Computed values

Compound	System	Functional	Remark	Result
rearranged form of amorphous SiO2 with free OH, then modified (added HCl: 0.7 per nm²)	recoil ejection of Cl from the surface, kick along the outward normal to the Cl atom, which has 1 Cl-Si bond to the surface and lies 0.33 Å below the highest atom, 1.45 nm² cell at 0 K	r2SCAN	not checked against measurements; a learned potential made the glass	energy cost of removing a neutral chlorine atom with all atomic positions fixed 5.04 eV
protonolysis reaction GeH(NH2)3(g) + NH3(g) → Ge(NH2)4(g) + H2(g)	-	PBE0-D3(BJ)//ωB97X-D3(BJ)	-	molar reaction enthalpy ΔrH at T = 298 K -14.2 kJ mol⁻¹
bare (111)-oriented copper surface	W atom (in C4O4W; bonded to 4 C, and to 4 Cu of the surface) of the adsorbed product of the step W(CO)5* → W(CO)4* + CO* (earlier: W(CO)6 dissociates at its bond to CO), coverage = 1.14/nm2	r²SCAN on r²SCAN+rVV10 geometries	the product may have lower forms	Bader atomic charge q(W) in the electronic ground state 1.28 e; q_Bader(W) with the core hole (hole charge included) 0.89 e; ΔN_Bader of the adsorbate (core-hole state minus ground state, overestimates charge transfer) 1.04
diamond cubic Si	substitutional Zn dopant complexed with a Cr interstitial defect, energetically preferred configuration in each charge state	r2SCAN	-	ε(+1/0) − Ev 0.30 eV; pressure coefficient of ε(+1/0) − EV 0 meV/GPa; pressure coefficient of the (+1/0) transition level relative to the conduction band, as depth below the CBM -18 meV/GPa
cubic BN	missing N atom complexed with a H interstitial defect, +1 charge state, symmetry close to C3v	HSE06 at r²SCAN's lattice	-	H-B bond distance at the defect site 1.222 Å
protonolysis reaction Hf(CH3O)(OH)3(g) + H2O(g) → Hf(OH)4(g) + CH3OH(g)	-	transition-state theory with Eckart tunneling on CCSD(T)//ωB97X-D3(BJ)	the same calculation in ωB97M-V missed its lab check on rates; overstated, as the saddle lies below the reactants; its basis overbinds saddles with such heavy atoms, so the barrier is probably too low	base-10 logarithm of the limiting high-pressure rate constant k∞ in cm³ molecule⁻¹ s⁻¹ at 100 °C -13.8; base-10 logarithm of the limiting high-pressure rate constant k∞ in cm³ molecule⁻¹ s⁻¹ at 200 °C -13.9; base-10 logarithm of the limiting high-pressure rate constant k∞ in cm³ molecule⁻¹ s⁻¹ at 300 °C -13.9; base-10 logarithm of the limiting high-pressure rate constant k∞ in cm³ molecule⁻¹ s⁻¹ at 400 °C -13.9
gas-phase ion-pair formation e⁻ + NbCl5(OMe2) → NbCl4(OMe2)⁺ + Cl⁻ + e⁻	-	ωB97M-V//ωB97X-D3(BJ)	not checked against measurements	thermochemical threshold at 0 K 6.59 eV
anatase (TiO2)	substitutional Mn impurity at the Ti site, charge 0, spin 3/2, about D2d symmetry, nucleus: O with 1 Mn at 1.90 Å and 2 Ti at 1.93 to 1.99 Å, 1.9 Å from the atom with the most spin, mean of 4 alike	r²SCAN on HSE06 geometries	in a test radical the isotropic part was over 25% off the all-electron value	isotropic hyperfine interaction with the oxygen-17 nucleus -1.52 MHz; uniaxial hyperfine constant b of the oxygen-17 nucleus (A∥ = a + 2b) 2.38 MHz